We ran RPA@r2SCAN on CuAlO2 (space group R-3m) and found that its E$_{f}$ is -2.12 eV atom⁻¹.
We ran DFT (PBEsol) on MgSiN$_{2}$ (space group #8) and found that its E$_{f}$ is -1.14 eV atom⁻¹.
We ran DFT (PBEsol) on ordered SrS$_{0.25}$Se$_{0.75}$ (space group #123) and found that its E$_{f}$ is -2.09 eV atom⁻¹.
We ran DFT (PBEsol) on Nb6Mo4CoRu (space group I4/mmm) and found that its E$_{f}$ is -0.12 eV atom⁻¹.
When ZnSbS3 (space group C2/m) is calculated with HSE06+D3(BJ) (remark: doubtful: it relaxed to a cell whose proportions differ from the given one's by over 8%), the E$_{f}$ is -0.36 eV atom⁻¹.
We ran r2SCAN+D3(BJ)-ATM on MgZnSi$_{2}$O$_{6}$ (space group #23) (remark: doubtful: it includes the strain energy of another functional's geometry) and found that its E$_{f}$ is -2.74 eV atom⁻¹.
When BaAlGeF (space group #129) is calculated with DFT (PBEsol), the E$_{f}$ is -1.75 eV atom⁻¹.
When TiGa (space group #63) is calculated with HSE06 hybrid DFT, the E$_{f}$ is -0.48 eV atom⁻¹.
We ran DFT (PBEsol) on LuSc$_{2}$In$_{2}$N$_{5}$ (space group #44) and found that its E$_{f}$ is -1.11 eV atom⁻¹.
We ran PET-OMat-S (machine-learned potential) on MoGeSi (space group #15) and found that its E$_{f}$ is -0.21 eV atom⁻¹.
We ran PET-OMat-S (machine-learned potential) on HfCuGa5 (space group P4/mmm) and found that its E$_{f}$ is -0.19 eV atom⁻¹.
We ran r2SCAN meta-GGA on HgMg$_{2}$S$_{2}$Se (space group #160) and found that its E$_{f}$ is -1.15 eV atom⁻¹.
When Ga$_{3}$BNP$_{3}$ (space group #38) is calculated with PET-OMAD-S (machine-learned potential), the E$_{f}$ is -0.32 eV atom⁻¹.
We ran PBEsol+D3(BJ) on ordered Cs$_{2}$Se$_{0.5}$Te$_{0.5}$ (space group #123) (remark: doubtful: it includes the strain energy of another functional's geometry) and found that its E$_{f}$ is -1.06 eV atom⁻¹.
We ran r2SCAN meta-GGA on Zr$_{4}$InGeN$_{2}$ (space group #187) and found that its E$_{f}$ is -1.25 eV atom⁻¹.
We ran DFT-LDA on Mn$_{3}$Pb (space group #194) (remark: doubtful: it includes the strain energy of another functional's geometry) and found that its E$_{f}$ is 0.46 eV atom⁻¹.
We ran DFT-LDA on Ra$_{2}$YBiO$_{6}$ (space group #12) and found that its E$_{f}$ is -2.78 eV atom⁻¹.
When CdZn$_{5}$Se$_{3}$Te$_{3}$ (space group #156) is calculated with DFT (PBEsol), the E$_{f}$ is -0.48 eV atom⁻¹.
When Ti4As5 (space group I4/m) is calculated with AM05 (remark: doubtful: it includes the strain energy of another functional's geometry), the E$_{f}$ is -0.75 eV atom⁻¹.
When SrLaGe4 (space group I-4m2) is calculated with r2SCAN meta-GGA, the E$_{f}$ is -0.65 eV atom⁻¹.
We ran SCAN on Rb$_{4}$GaI$_{5}$ (space group #79) (remark: doubtful: it includes the strain energy of another functional's geometry) and found that its E$_{f}$ is -1.53 eV atom⁻¹.
We ran OFR2 on Ca$_{2}$AuCu (space group #38) (remark: doubtful: it includes the strain energy of another functional's geometry) and found that its E$_{f}$ is -0.46 eV atom⁻¹.
When HfRuNiSi$_{2}$ (space group #119) is calculated with MACE-MPA-0 (machine-learned potential), the E$_{f}$ is -0.74 eV atom⁻¹.
We ran OFR2 on CaNbP (space group #129) and found that its E$_{f}$ is -0.85 eV atom⁻¹.